Calculated properties

crystal  space group  system  method  remark  result
cubic boron nitride  F-43m, No. 216  C interstitial migration, zinc-blende, 2+ charge state  HSE  -  barrier to long-range migration in three dimensions 1.58 eV
trigonal germania  P3121, No. 152  Hf interstitial migration, α-quartz, 4+ charge state  HSE  -  migration barrier height along [0 0 1] 1.11 eV
InGaAs2  -  Br migration by the interstitial mechanism, ordered zinc-blende, charge -1  HSE  not checked against measurements  E_m in the (0 0 1) plane 0.96 eV
Ga2O3  C2/m  S migration by the interstitial mechanism, β-phase, charge 0  r²SCAN  -  migration barrier height along [0 1 0] 0.44 eV; upper bound on the migration barrier in the (2 0 -1) plane 2.15 eV; upper limit on E_mig for 3D diffusion 2.34 eV
rhombohedral yttrium oxyfluoride  R-3m, No. 166  N interstitial migration, rhombohedral, 3- charge state  HSE  In r2SCAN a form with the displaced host atom further from the guest, or the host further rearranged, lies up to 0.5 eV below the lowest compact form; In r2SCAN the search met a form with two or more host atoms on other elements' sites, 1.3 eV under the path's top  E_m in the (0 0 1) plane 2.34 eV
HfO2  P21/c  Ti migration by the interstitial mechanism, monoclinic, charge +2  r²SCAN  If the spin changes on the way, to 2 unpaired electrons, the barrier in r2SCAN could be as low as 2.66 eV; If the spin changes on the way, to 2 unpaired electrons, the barrier in HSE06 could be as low as 2.61 eV  migration barrier height along [1 0 1] 2.81 eV; upper limit on E_mig for 3D diffusion 3.05 eV
scandia  -  Cl interstitial migration, bixbyite, 1+ charge state  RPA+ on HSE06's orbitals  In earlier runs, with structures that HSE06 relaxed itself, its barrier was 2.03 eV, so r2SCAN's may not suit this or the later methods; this method missed its lab check  E_mig for diffusion in three dimensions 1.94 eV
lanthana  -  vacancy-assisted diffusion of substitutional Be on La sites, hexagonal, 4- charge state  RPA+ on r2SCAN's orbitals  The guest and the vacancy have formal charges of one sign, so they may repel, and be kept together only by the definition; this method missed its lab check  E_m in the (0 0 1) plane 1.09 eV
aluminum oxide  -  F interstitial migration, θ-phase, 1- charge state  RPA+ on HSE06's orbitals  this method missed its lab check  E_mig for diffusion along [0 1 0] 0.69 eV
orthorhombic magnesium selenite  Pnma, No. 62  Va_{Mg} migration, ion charge: 2, path: the easiest  HSE06 on a learned potential's paths  -  migration barrier E_m 1.84 eV
WS2  P63/mmc  Ti migration by the interstitial mechanism, bulk 2H, charge +2, unpaired electrons: 2  HSE  r2SCAN's barrier changed by -0.15 eV from the smaller supercell to the larger, so it may not be converged in the cell's size  E_m in the (0 0 1) plane 0.99 eV
tavorite-type iron fluorosulfate  C2/c, No. 15  Va_{F} migration, ion charge: -1, path: the easiest  HSE06 on a learned potential's paths  -  migration barrier E_m 2.80 eV